Simulation summary

Compound  Symmetry  Functional  Result
Ni9CuZn2  P4/mmm  DFT-r2SCAN  Ni 3d contribution to N(EF) in states per eV per Ni atom 0.71; Cu 3d contribution to N(EF) in states per eV per Cu atom 0.26; Zn 3d contribution to N(EF) in states per eV per Zn atom 0.021
ordered V7W0.5Mo0.5  Cmmm, orthorhombic  DFT-r2SCAN  V 3d contribution to N(EF) in states per eV per V atom 1.08; W 5d contribution to N(EF) in states per eV per W atom 0.45; Mo 4d contribution to N(EF) in states per eV per Mo atom 0.44
Pt3Se4  R-3m, rhombohedral  r2SCAN+rVV10  Pt 5d contribution to N(EF) in states per eV per Pt atom 0.22; Se 4p contribution to N(EF) in states per eV per Se atom 0.33
Ba3Pd2Ga3  Cmcm, orthorhombic  DFT-r2SCAN  Ba 5d contribution to N(EF) in states per eV per Ba atom 0.61; Pd 4d contribution to N(EF) in states per eV per Pd atom 0.23; Ga 4s contribution to N(EF) in states per eV per Ga atom 0.048; Ga 4p contribution to N(EF) in states per eV per Ga atom 0.84
FeCo6Si3  P21/m, monoclinic  DFT-r2SCAN  Fe 3d contribution to N(EF) in states per eV per Fe atom 0.072; Co 3d contribution to N(EF) in states per eV per Co atom 0.22; Si 3p contribution to N(EF) in states per eV per Si atom 0.13
KCoTaS3  P21/m, monoclinic  DFT-r2SCAN  Co 3d contribution to N(EF) in states per eV per Co atom 0.36; Ta 5d contribution to N(EF) in states per eV per Ta atom 0.44; S 3p contribution to N(EF) in states per eV per S atom 0.040
NbFe2Ru  F-43m  DFT-r2SCAN  Nb 4d contribution to N(EF) in states per eV per Nb atom 0.44; Fe 3d contribution to N(EF) in states per eV per Fe atom 0.22; Ru 4d contribution to N(EF) in states per eV per Ru atom 0.25
Ca2YMg5  I4/mmm, tetragonal  DFT-r2SCAN  Ca 3d contribution to N(EF) in states per eV per Ca atom 0.84; Y 4d contribution to N(EF) in states per eV per Y atom 1.70
ZrTi4Zn  P4/mmm, tetragonal  DFT-r2SCAN  Zr 4d contribution to N(EF) in states per eV per Zr atom 1.34; Ti 3d contribution to N(EF) in states per eV per Ti atom 1.03; Zn 3d contribution to N(EF) in states per eV per Zn atom 0.017
TiNiPt3  C2/m, monoclinic  DFT-r2SCAN  Ti 3d contribution to N(EF) in states per eV per Ti atom 0.50; Ni 3d contribution to N(EF) in states per eV per Ni atom 1.40; Pt 5d contribution to N(EF) in states per eV per Pt atom 0.47
Li3Nb6O11  P-3m1, trigonal  DFT-r2SCAN  Nb 4d contribution to N(EF) in states per eV per Nb atom 0.098; O 2p contribution to N(EF) in states per eV per O atom 0.013
Nb3GeB  Cmcm, orthorhombic  DFT-r2SCAN  Nb 4d contribution to N(EF) in states per eV per Nb atom 0.46; Ge 4s contribution to N(EF) in states per eV per Ge atom 0.004; Ge 4p contribution to N(EF) in states per eV per Ge atom 0.059; B 2p contribution to N(EF) in states per eV per B atom 0.092
La2MnNi9  P4/mmm  DFT-r2SCAN  La 5d contribution to N(EF) in states per eV per La atom 0.32; La 4f contribution to N(EF) in states per eV per La atom 0.034; Mn 3d contribution to N(EF) in states per eV per Mn atom 0.30; Ni 3d contribution to N(EF) in states per eV per Ni atom 0.58
MnPtZn  Imm2, orthorhombic  DFT-r2SCAN  Mn 3d contribution to N(EF) in states per eV per Mn atom 0.33; Pt 5d contribution to N(EF) in states per eV per Pt atom 0.17; Zn 3d contribution to N(EF) in states per eV per Zn atom 0.007
Ba5RhSb2  Pbam  r2SCAN+rVV10  Ba 5d contribution to N(EF) in states per eV per Ba atom 0.22; Rh 4d contribution to N(EF) in states per eV per Rh atom 0.091; Sb 5s contribution to N(EF) in states per eV per Sb atom 0.001; Sb 5p contribution to N(EF) in states per eV per Sb atom 0.024
Mn2Ru3Ga  Cmmm, orthorhombic  DFT-r2SCAN  Mn 3d contribution to N(EF) in states per eV per Mn atom 0.46; Ru 4d contribution to N(EF) in states per eV per Ru atom 0.90; Ga 4s contribution to N(EF) in states per eV per Ga atom 0.027; Ga 4p contribution to N(EF) in states per eV per Ga atom 0.15
ZrCu2Al5  I4/mmm, tetragonal  DFT-r2SCAN  Zr 4d contribution to N(EF) in states per eV per Zr atom 0.53; Cu 3d contribution to N(EF) in states per eV per Cu atom 0.047; Al 3p contribution to N(EF) in states per eV per Al atom 0.16
MgZr2Cu  P4mm, tetragonal  DFT-r2SCAN  Zr 4d contribution to N(EF) in states per eV per Zr atom 0.54; Cu 3d contribution to N(EF) in states per eV per Cu atom 0.060
Sc4NbN5  Immm  DFT-r2SCAN  Sc 3d contribution to N(EF) in states per eV per Sc atom 0.12; Nb 4d contribution to N(EF) in states per eV per Nb atom 0.95; N 2p contribution to N(EF) in states per eV per N atom 0.077
SrMgZn2In2  P-3m1, trigonal  DFT-r2SCAN  Sr 4d contribution to N(EF) in states per eV per Sr atom 0.55; Zn 3d contribution to N(EF) in states per eV per Zn atom 0.008; In 5s contribution to N(EF) in states per eV per In atom 0.025; In 5p contribution to N(EF) in states per eV per In atom 0.47
Y2Pt4In3Si  P-4m2, tetragonal  DFT-r2SCAN  Y 4d contribution to N(EF) in states per eV per Y atom 0.52; Pt 5d contribution to N(EF) in states per eV per Pt atom 0.17; In 5s contribution to N(EF) in states per eV per In atom 0.036; In 5p contribution to N(EF) in states per eV per In atom 0.30; Si 3p contribution to N(EF) in states per eV per Si atom 0.20
Sc2Pd5Ag  Pbam, orthorhombic  DFT-r2SCAN  Sc 3d contribution to N(EF) in states per eV per Sc atom 0.31; Pd 4d contribution to N(EF) in states per eV per Pd atom 0.045; Ag 4d contribution to N(EF) in states per eV per Ag atom 0.011
La3RuPd  P-1, triclinic  DFT-r2SCAN  La 5d contribution to N(EF) in states per eV per La atom 0.86; La 4f contribution to N(EF) in states per eV per La atom 0.074; Ru 4d contribution to N(EF) in states per eV per Ru atom 0.30; Pd 4d contribution to N(EF) in states per eV per Pd atom 0.11
LaMgPd4Zn2  R-3m, rhombohedral  DFT-r2SCAN  La 5d contribution to N(EF) in states per eV per La atom 1.00; La 4f contribution to N(EF) in states per eV per La atom 0.10; Pd 4d contribution to N(EF) in states per eV per Pd atom 0.17; Zn 3d contribution to N(EF) in states per eV per Zn atom 0.009